Computed values

thermal ALD of Ir on Ir(111) from IrCl3, then (CH3)2NNH2, doses: 10 Pa for 2 s then 100 Pa for 10 s, with 5 s purges by a mean-field microkinetic model on optB88-vdW//rev-vdW-DF2 (worse than guessing on published processes) (remark: this model missed its lab check; unlimited, CVD-like growth from an endless supply of gas, with solid C favoured) => net Ir GPC at 300 °C 18 atoms/nm², net Ir GPC at 400 °C 1200 atoms/nm²